Compound	Space group	Method	Absorption of a small sphere in water (400 to 700 nm) [μm²/μm³]	Absorption of a small sphere in water (700 to 1350 nm) [μm²/μm³]
nickel palladium aluminum arsenide (Ni4PdAlAs)	P4/mmm	DFT (r2SCAN)	16	3.0
yttrium iridium boride (YIr3B4)	P63/m	DFT (r2SCAN)	7.6	3.3
intermetallic Ru3Rh2Pt	C2/m	DFT (r2SCAN)	6.3	1.5
ordered W0.5Mo0.5B	Amm2	DFT (r2SCAN)	15	3.7
barium yttrium selenide (BaYSe2)	R3m	r2SCAN+rVV10	9.3	25
LaCu2Zn	R-3m	DFT (r2SCAN)	25	4.7
intermetallic ZrNi4Al	F-43m	DFT (r2SCAN)	14	4.4
molybdenum bismuth sulfide (MoBi2S)	C2/m	r2SCAN+rVV10	13	3.2